Calculated properties

According to SCAN+rVV10, Sc3OsRuAu (I4/mmm) has a volume per atom of 16.9 Å³/atom.